First-principles data

[EAM (force field)] Ag₅CuAu in No. 10: bulk modulus = 113 GPa
[DFT-r2SCAN] ScNiSi₃ in No. 65, (100) facet, slab thickness = 5.7 Å: mean distance to the nearest neighbour = 2.362 Å, distance between the film's outermost nuclei = 4.061 Å, shortest distance between two atoms = 2.185 Å
[DFT-r2SCAN] Hf2GeSb in P63/mmc: lattice constant a = 3.932 Å, lattice constant c = 13.15 Å
[DFT-PBEsol] Ir₃Ni in No. 139, (100) facet, slab thickness = 9.4 Å: calculated band gap = 0.00 eV